Simulation summary

| compound | symmetry | case | method | remark | result |
|---|---|---|---|---|---|
| beta-gallium oxide | - | Zn at the Ga position (Zn_Ga), Ga site in a shell of 4 O, mean radius 1.84 Å, charge states 0 and -1 with net moments of 1 μB and 0 μB respectively, the -1 state being metastable | r2SCAN | from an extrapolated curve; such barriers missed their lab check, and real ones can be far lower | electron capture barrier from Marcus theory (initial charge state 0) 2.25 eV |
| diamond cubic silicon | Fd-3m, no. 227 | Bi–Sb defect pair (Bi_Si–Sb_Si), M_tot = 0 μ_B at q = +2, M_tot = 1 μ_B at q = +1 | DD-r²SCAN | the pair isn't bound at some charges; such barriers missed their lab check, and real ones can be far lower | electron capture barrier from Marcus theory (initial charge state +2) 1.11 eV; height of the crossing point above the initial-state minimum in the configuration coordinate diagram, hole capture at q = +1 1.31 eV |